Ru substituting for Si at the coincidence interface of tetragonal WSi2(110) with Ti-terminated TiN(111), one solute atom per 0.71 nm², matched at 4:9 surface cells, rotated by 0.2°, TiN strained by 1.2% and 0.4%
functional: PBEsol
remark: not checked against measurements; an idealized interface, with no sites tried inside the TiN
ΔE_seg for the lowest-energy segregation site, bulk WSi2 substitutional reference (negative = attractive): -2.38 eV

Mg on Si sites at the (211) twin boundary in C11b WSi2, substituting on the most open Si site, one solute atom per 0.85 nm²
functional: r2SCAN
remark: not checked against measurements
energy of the segregated solute minus that of the solute on a substitutional site in bulk WSi2: -1.20 eV

Cu substituting for Si at the coincidence interface of tetragonal WSi2(110) with Si-terminated 3C-SiC(111), substituting on the most open Si site, one solute atom per 0.71 nm², matched at 4:9 surface cells, rotated by 0.2°, SiC strained by -1.7% and -2.5%
functional: r2SCAN
remark: not checked against measurements; an idealized interface, with no sites tried inside the SiC
energy of the segregated solute minus that of the solute on a substitutional site in bulk WSi2: 0.14 eV